First-principles data

Sr13Al6Si8O (space group C2/m); r2SCAN; elastic constant (C46): -1.7 GPa
Ti6ZnGa (space group P4/mmm); r2SCAN; elastic constant (C11): 169 GPa; elastic constant (C12): 75.3 GPa; elastic constant (C13): 85.3 GPa; elastic constant (C33): 170 GPa; elastic constant (C44): 83.6 GPa; elastic constant (C66): 79.8 GPa